{"formula": "trigonal AgCoIrO6", "sg": "No. 163", "xc": "r²SCAN+U", "second-order elastic constant C11 [GPa]": 259, "second-order elastic constant C12 [GPa]": 134, "second-order elastic constant C13 [GPa]": 63.2, "second-order elastic constant C33 [GPa]": 114, "second-order elastic constant C44 [GPa]": 22.3, "second-order elastic constant C15 [GPa]": -17.9}
{"formula": "cubic BaAuGe", "sg": "No. 198", "xc": "r²SCAN", "density of states at the Fermi energy [per eV per atom]": 0.29}
{"formula": "orthorhombic LiMg14MnO16", "sg": "No. 47", "xc": "r²SCAN+U", "local magnetic moment on Mn [μB]": 3.36}
{"formula": "monoclinic Cs2Bi8Se13", "sg": "No. 11", "xc": "r²SCAN+rVV10", "⟨V_Bader⟩(Cs) [Å3]": 37.4, "⟨V_Bader⟩(Bi) [Å3]": 24.7, "⟨V_Bader⟩(Se) [Å3]": 34.1}
{"formula": "orthorhombic Mn2Rh3Ir3", "sg": "No. 47", "xc": "r²SCAN", "Mn 3d partial density of states at the Fermi level per eV per Mn atom": 0.52, "Rh 4d partial density of states at the Fermi level per eV per Rh atom": 0.96, "Ir 5d partial density of states at the Fermi level per eV per Ir atom": 0.96}
{"formula": "rhombohedral CrZr3Se8", "sg": "No. 166", "xc": "r²SCAN+rVV10", "second-order elastic constant C11 [GPa]": 93.2, "second-order elastic constant C12 [GPa]": 24.6, "second-order elastic constant C13 [GPa]": 18.0, "second-order elastic constant C33 [GPa]": 35.3, "second-order elastic constant C44 [GPa]": 3.0, "second-order elastic constant C14 [GPa]": 0.3}
{"formula": "Nb3GaSi", "sg": "Cmmm", "xc": "r²SCAN", "K0 [GPa]": 191}
{"formula": "C6H16Cl2GeN8", "sg": "C2/c", "xc": "r²SCAN+rVV10", "VB1–VB2 splitting [eV]": 0.00}
{"formula": "monoclinic K3Sn(CO3)(PO4)", "sg": "No. 11", "xc": "r²SCAN", "cell volume per atom [Å^3/atom]": 16.5}
{"formula": "orthorhombic CsBeAuS2", "sg": "No. 67", "xc": "r²SCAN+rVV10", "Vzz(Cs) [×10²¹ V/m²]": 5.19, "electric field gradient asymmetry η at the cesium nucleus": 0.43, "modulus of the cesium nuclear quadrupole coupling e²Qq/h [MHz]": 0.431, "frequency of the uppermost Cs NQR line [MHz]": 0.090, "Vzz(Be) [×10²¹ V/m²]": -0.088, "electric field gradient asymmetry η at the beryllium nucleus": 0.58}
{"formula": "monoclinic Rb2B2S7", "sg": "No. 15", "xc": "r²SCAN+rVV10", "⟨V_Bader⟩(Rb) [Å3]": 27.7, "⟨V_Bader⟩(B) [Å3]": 3.5, "⟨V_Bader⟩(S) [Å3]": 28.4}
{"formula": "MgNbNi4", "sg": "F-43m", "xc": "r²SCAN", "density of states at the Fermi energy [per eV per atom]": 0.81}
{"formula": "rhombohedral BaSrPdAl", "sg": "No. 160", "xc": "r²SCAN+rVV10", "remark": "metallic, and in good metals electrons carry most of the heat", "electronic part of the thermal conductivity (WF law, r2SCAN, 300 K) [W m-1 K-1]": 10, "bulk/shear modulus ratio": 3.42, "speed of sound (longitudinal) [km/s]": 2.55, "shear sound velocity [km/s]": 1.17, "Debye sound velocity vD [km/s]": 1.32, "Debye characteristic temperature [K]": 119, "amorphous limit of the lattice thermal conductivity [W m-1 K-1]": 0.25}
{"formula": "boralsilite (Al16Si2B6O37)", "xc": "r²SCAN shifted to the HSE06 gap", "refractive index for 589 nm light polarised at an angle of 8° to the a-axis": 1.60, "RI at 589 nm (close to the ab-plane normal)": 1.61, "refractive index at 589 nm for light polarized along b": 1.62}
{"formula": "tetragonal LaMgCuGe2", "sg": "No. 119", "xc": "r²SCAN", "absorption cross section per unit volume of a small sphere in water from 400 to 700 nm [μm²/μm³]": 13, "absorption cross section per unit volume of a small sphere in water from 700 to 1350 nm [μm²/μm³]": 5.9}
{"formula": "tetragonal Sr2In7Ge", "sg": "No. 115", "xc": "r²SCAN", "Vzz(Sr) [×10²¹ V/m²]": 0.84, "electric field gradient asymmetry η at the strontium nucleus": 0.80, "modulus of the strontium nuclear quadrupole coupling e²Qq/h [MHz]": 6.21, "frequency of the uppermost Sr NQR line [MHz]": 0.980, "Vzz(Ge) [×10²¹ V/m²]": -8.55, "electric field gradient asymmetry η at the germanium nucleus": 0.00}